TaPt in Pmma, -1% uniaxial strain parallel to [001]
functional: MACE-MPA-0 (machine-learned potential)
lowest Γ-point phonon frequency excluding acoustic modes (imaginary reported as negative): 38.77 1/cm

MoAu in P2₁/m
functional: r²SCAN
average distance from the Mo site to its 12 nearest neighbors: 2.863 Å

ordered Mg₀.₂Cd₀.₈S₀.₄Se₀.₆ in R3m, -4.5% uniaxial strain parallel to [0001]
functional: r²SCAN
remark: without LO-TO splitting
ω_max(Γ): 325 1/cm

MgSc₂In in P4/mmm
functional: GGA-PBEsol
θD from elastic constants: 351.8 K